wurtzite GaN (P63mc), Zn on Ga's site next to interstitial Be, charge +1, Cs symmetry, local vibrational mode: the 5th highest of 7, in a phonon gap by r2SCAN -> mode KE fraction on one Ga (2.61 Å from defect Be) 0.02, inclination to the c axis of the motion of the beryllium atom in the defect 8 deg
cubic yttrium oxide, aluminum–hafnium complex (Al$_{\mathrm{Y}}$–Hf$_{\mathrm{Y}}$), charge 0, C1 symmetry, local vibrational mode: the 2nd highest of 2 found about its light atoms, mainly a stretch of O-Al by r2SCAN -> mode kinetic energy fraction on O at 1.81 Å from the defect Al atom (higher value of 2 such neighbors) 0.53, fractional contribution of the defect's aluminum atom to the kinetic energy of the mode 0.12, fraction of the mode's kinetic energy on one O atom 1.88 Å from the defect Al atom 0.11, mode kinetic energy fraction on O at 1.81 Å from the defect Al atom (lower value of 2 such neighbors) 0.11
hafnium oxide (Pca2$_{1}$), nitrogen–scandium complex (N$_{\mathrm{O}}$–Sc$_{\mathrm{Hf}}$), charge +2, at a 3-fold site of O, C1 symmetry, local vibrational mode: the only one by r2SCAN -> fractional contribution of the defect's nitrogen atom to the kinetic energy of the mode 0.65, mode kinetic energy fraction on O at 1.47 Å from the defect N atom (higher value of 2 such neighbors) 0.20, mode kinetic energy fraction on O at 1.47 Å from the defect N atom (lower value of 2 such neighbors) 0.14
2H-tungsten diselenide, niobium–hydrogen complex (Nb$_{\mathrm{W}}$–H$_{\mathrm{i}}$), 2H polytype, at the measured lattice, charge 0, C2v symmetry, local vibrational mode: the 4th highest of 4, mostly of atoms other than the defect's H by r2SCAN (remark: may lie within the host's longitudinal optical band) -> mode KE fraction on one Nb (1.97 Å from defect H) 0.45, mode kinetic energy fraction on the larger contributor of 2 nearby Se atoms 0.07, fraction of the mode's kinetic energy on a nearby Se atom (smaller contribution of 2 such atoms) 0.06